Simulation summary

r²SCAN gives HgPt3O4 [Cmmm] a shear modulus of elasticity of 34 GPa and a Young's modulus of 95 GPa.
r²SCAN+rVV10 predicts that EuCuAs [P63/mmc] has a shear modulus of elasticity of 50.2 GPa and a Young's modulus of 123 GPa.
PBE predicts that Hf2Cr3Fe [R-3m] (no spin) has a shear modulus of elasticity of 65 GPa and a Young's modulus of 177 GPa.
r²SCAN gives GdBi2O4Cl [P4/mmm] a shear modulus of elasticity of 38 GPa and a Young's modulus of 98 GPa.
r²SCAN predicts that LiEuP [P63/mmc] has a shear modulus of elasticity of 43 GPa and a Young's modulus of 101 GPa.
r²SCAN predicts that LaAg4Sb2 [R-3m] (no spin) has a shear modulus of elasticity of 22 GPa and a Young's modulus of 60 GPa.
r²SCAN gives LiAlGeO4 [Imma] a shear modulus of elasticity of 102.9 GPa and a Young's modulus of 255 GPa.
r²SCAN predicts that C14 VBe2 [P63/mmc] has a shear modulus of elasticity of 135 GPa and a Young's modulus of 314 GPa.
PBE predicts that Be5Al [F-43m] has a shear modulus of elasticity of 71 GPa and a Young's modulus of 176 GPa.
r²SCAN gives EuNi2As2 [I4/mmm] a shear modulus of elasticity of 43.3 GPa and a Young's modulus of 111 GPa.
r²SCAN predicts that Re2Rh2IrAl4 [I4/mmm] (no spin) has a shear modulus of elasticity of 135 GPa and a Young's modulus of 343 GPa.
r²SCAN+rVV10 gives TlAuS [Pnma] a shear modulus of elasticity of 16 GPa and a Young's modulus of 44 GPa.
r²SCAN predicts that CrNi3B4 [Pmm2] has a shear modulus of elasticity of 150 GPa and a Young's modulus of 384 GPa.
r²SCAN gives Nb2InC MAX phase a shear modulus of elasticity of 104 GPa and a Young's modulus of 260 GPa.
r²SCAN gives NiBe3P2 [Pn-3m] a shear modulus of elasticity of 70 GPa and a Young's modulus of 180 GPa.
r²SCAN predicts that Zr2TiFe3Si3 [Ima2] has a shear modulus of elasticity of 93.6 GPa and a Young's modulus of 231 GPa.